{"formula": "Mo5Ta", "sg": "Cmmm", "case": "+2% biaxial strain in the (001) plane", "xc": "LDA", "remark": "doubtful: the average over energy may be far from the value at the Fermi level itself, and can even change the other way", "average DOS within approximately ±0.2 eV of the Fermi level [states/eV per atom]": 0.549}
{"formula": "Hf2CTe2", "sg": "I4/mmm", "xc": "LDA", "remark": "doubtful", "average DOS within approximately ±0.2 eV of the Fermi level [states/eV per atom]": 0.242}